AM05 gives L10 AuCu a lowest zone-center optical phonon frequency (negative if imaginary) of 143.4 cm⁻¹. r²SCAN predicts that tetragonal Fr2MoOBr5 (#107) has a V/N of 36.2 A^3/atom. GGA-PBEsol predicts that MgZn5S2Se4 (Cm) has a mean high-frequency relative permittivity of 6.434 and a directionally averaged long-wavelength refractive index of 2.537. HSE predicts that tetragonal SrCu2O2 (#141) (+0.8% uniaxial strain along [110]) has a calculated Eg of 3.17 eV. Experimentally, unstrained SrCu2O2 (I41/amd) has a band gap of 3.3 eV (298 K). CAM-B3LYP predicts that trigonal Cd3Zn3S2Te4 (#156) (+3.38% shear strain between [1-100] and [0001]) has a calculated Eg of 3.38 eV. HSE gives tetragonal Hf2MoAu (#123) a V/N of 18.8 A^3/atom. r²SCAN+SOC predicts that cubic W6PtAl (#200) (on the lattice of Nb6PtAl) has an electronic density of states near the Fermi level (within about 0.2 eV) of 0.498 states/eV per atom. GGA-PBEsol gives monoclinic NaCd2AlSe3S (#8) a me* of 0.15 m_e. HSE predicts that tetragonal Ba2Ta2Se2OF2 (#139) (on the lattice of Ba2V2Se2OF2) has an electronic density of states near the Fermi level (within about 0.2 eV) of 0.251 states/eV per atom. GGA-PBEsol gives ScGaAlN3 (P-3m1) a me* of 0.37 m_e. AM05+SOC predicts that tetragonal Co2PtNi (#139) (-2% biaxial strain in the (100) plane) has a net magnetic moment μ of 1.14 μB/atom. vdW-DF-cx predicts that LiBaAgVSe4 (I-4) has a calculated Eg of 0.00 eV.